First-principles data

| Crystal | Space group | Theory | E_mix (ref. In3GaP4 and In3GaAs4, both Pmm2) [meV/atom] |
|---|---|---|---|
| ordered In0.75Ga0.25As0.5P0.5 | No. 25 | r2SCAN+D3(BJ)-ATM | 4.552 |